Computed values

r2SCAN predicts that AgZn2Ga (R3m) has a calculated band-gap energy of 0.00 eV.
r2SCAN predicts that the (110) surface of CaAuInGa (C2/m) (8.2 Å film) has a mean nearest-neighbour distance of 2.738 Å, a height difference between the highest and lowest nuclei in the film of 7.355 Å and a shortest interatomic contact of 2.598 Å.
HSE06 gives intermetallic CoAu$_{3}$Cu$_{2}$Sn$_{6}$ (C2/m) a calculated band-gap energy of 0.00 eV.
rVV10 predicts that a sheet of tungsten molybdenum sulfide (WMo$_{2}$S$_{6}$) (Cm) (1-layer) has an electron affinity χ of 4.46 eV.
HSE06 predicts that a (110) film of intermetallic FeCoZn (thickness: approx. 10 Å) has a calculated band-gap energy of 0.00 eV.
HSE06 gives MgCdZn2Te4 (Pm) a calculated width of the largest electronic gap close to E$_{F}$ of 1.964 eV and a calculated gap between the highest occupied and lowest unoccupied levels of 1.964 eV.
r2SCAN predicts that a Ge dopant on a Ga site in intermetallic V$_{6}$IrGa (Pm$\bar{3}$) (substitution level 1/4) has a DOS near E$_{F}$ (about ±0.4 eV) of 0.903 states/eV per atom.
PBEsol+DMFT predicts that MnSn$_{4}$TeSe$_{4}$ (I4/m) has a calculated band-gap energy of 0.56 eV.